When Ti2CCl2 (R-3m) is calculated with r2SCAN+rVV10, the cell volume per atom is 15 Å³/atom. When Ga3InAs4 at −2% strain is calculated with VASP (HSE06, coarse mesh), the band-to-band radiative recombination coefficient B is 1.38 10⁻¹⁰ cm³/s, the log10 of the direct hole Auger coefficient Cp is -28.84 cm⁶/s and the intervalley separation from Γ to the lowest X or L valley is 0.404 eV. We ran HSE06 on potassium hydrosulfide (KHS) (I4/m) and found that its calculated smallest direct gap is 4.55 eV. When PtPb6I14 (P-1) is calculated with rev-vdW-DF2, the calculated Eg is 1.2 eV. When Li2Cs2SiO4 (P-1) is calculated with r2SCAN, the ρ is 3.91 g/cm3, the decomposition energy (negative if stable) is 44 meV per atom and the cohesive energy of the solid is 4.61 eV/atom. When Bi3Ni9As8 (R-3m) is calculated with r2SCAN, the net magnetic moment μ is 0.0 μ_B/atom. When TiN/HfO2/SiO2 (t_HfO2 = 2.1 nm, t_SiO2 = 0.5 nm, 1 Ta at cap plane, 3 N at O plane, 4 Hf at contact plane) is calculated with VASP (PBE), the Vth is -0.279 V, the log10 of the gate leakage J_leak is -1.54 A/cm², the channel carrier density ns is 18.2 10¹²/cm² and the metal gate EWF is 3.92 eV. When AcBeSi (I41md) is calculated with r2SCAN, the cell volume per atom is 22 Å³/atom.